Calculated properties

hexagonal yttrium oxysulphide (space group P-3m1)
functional: HSE06
lattice thermal conductivity along a at 300 K by the Boltzmann equation in HSE06: 16.72 W/(m K)
lattice thermal conductivity along b at 300 K by the Boltzmann equation in HSE06: 16.72 W/(m K)
lattice thermal conductivity along c at 300 K by the Boltzmann equation in HSE06: 11.63 W/(m K)
free path beyond which half of the heat is carried at 300 K by the Boltzmann equation in HSE06: 53.1 nm
mean lattice thermal conductivity with one isotope of each element at 300 K by the Boltzmann equation in HSE06: 15.08 W/(m K)
share of the heat-carrying phonons' scattering that is by four-phonon collisions at 300 K by the Boltzmann equation in HSE06: 3.6 %

tetragonal La2PbTe4 (space group I-42d)
functional: HSE06
formation energy: -1.4 eV/atom

Ga2GeO5 (space group P-1)
functional: r2SCAN
formation energy: -2.0 eV/atom

KHo2CuSe4 (space group Cmcm)
functional: TASK
remark: 4f levels left out
calculated band gap: 1.7 eV

L12 Ni3Ge (space group Pm-3m)
functional: r2SCAN
root-mean-square Fermi velocity: 1.63 10⁵ m/s
plasma frequency along a: 1.91 eV
plasma frequency along b: 1.91 eV
plasma frequency along c: 1.91 eV

Sr2Bi2O2Se3 (space group C2/m)
functional: r2SCAN+rVV10
density: 6.56 g/cm³
energy above competing phases: -42 meV/atom
cohesive energy: 4.25 eV/atom

rhombohedral ordered Hg0.5Zn0.5S (space group R3m)
functional: r2SCAN
volume: 23 Å³/atom

Pr2NBr2F (space group Ibam)
functional: HSE06
remark: 4f levels left out
calculated least direct gap: 3.55 eV

GdCo2 (space group Fd-3m)
functional: r2SCAN
formation energy: -0.1 eV/atom

Ca2NCl (space group R-3m)
functional: DD-RSH-CAM
calculated excess of the least direct gap over the band gap by DD-RSH-CAM: 0.01 eV

tetragonal ordered MgSe0.8S0.2 (space group I-4m2)
functional: HSEsol
electronic permittivity: 4.20
lowest optical vibration at Γ: 56 cm⁻¹
highest vibration at Γ, with the longitudinal shift: 382 cm⁻¹

orthorhombic Al5Ag3Ba (space group Cmcm)
functional: PBEsol
bulk modulus: 72 GPa